Simulation summary

hexagonal AlPdY (P-62m), ε_biax = -3% in the (11-20) plane by DFT-PBE => strain perpendicular to the (11-20) plane 3.613 %
Cd₃BeS₂Se₂ (P3m1), ε_biax = +0.5% in the (11-20) plane by DFT-PBEsol => strain perpendicular to the (11-20) plane -0.569 %
FeCrO₃ (R32), ε_biax = +2.25% in the (11-20) plane by DFT-PBE => strain perpendicular to the (11-20) plane -1.997 %
CoCuSn2 (P-3m1), -2.4% biaxial strain in the (11-20) plane by DFT-PBEsol (remark: doubtful) => strain perpendicular to the (11-20) plane 2.618 %